Computed values

Formula	Symmetry	System	Functional	Result
orthorhombic Se1 Si1 Zr3	Cmcm, #63	+2.4% biaxial strain in the (001) plane	HSE06 hybrid DFT	calculated bandgap energy 0.00 eV
monoclinic Br1 Cl1 H1 Na1	Cm, #8	-	r2SCAN+D3(BJ)	V/N 24.8 Å³ per atom
orthorhombic Mo2 Nb1 Re1 Se8	Pmm2, #25	-1.5% biaxial strain in the (010) plane	rVV10	lowest optical phonon frequency at Γ (imaginary shown as negative) 26.01 cm-1
monoclinic Al2 As3 In2 P1	C2/m, #12	+3.6% biaxial strain in the (001) plane	GGA-PBEsol	a-axis lattice constant 13.26 Å; length of lattice vector b 3.943 Å; c-axis length 6.396 Å; volumetric mass density 5.428 g/cc; mean nearest-neighbour distance 2.652 Å; shortest center-to-vertex distance in the As coordination polyhedron 2.698 Å